At the vdW-DF-C09 level, the (001) surface of FeMoSi2 (P21) (4.7 Å film) shows a N(E) within ~0.2 eV of E_F of 0.902 states/eV per atom, a DOS spin polarization near E_F of -32.81 % and a largest atomic spin magnetic moment of 1.773 μ_B.
According to GGA-PBEsol, the (001) surface of InGaBi2 (P-4m2) (9.6 Å film) (remark: doubtful) has a N(E) within ~0.2 eV of E_F of 0.322 states/eV per atom.
According to GGA-PBE, the (110) facet of orthorhombic MoB4 (molybdenum tetraboride) (Immm) (10.1 Å film) has a N(E) within ~0.2 eV of E_F of 0.241 states/eV per atom.
According to LDA, orthorhombic NiZrSi2(100) (Pmn21) (3.8 Å film) (remark: doubtful) has a N(E) within ~0.2 eV of E_F of 0.425 states/eV per atom.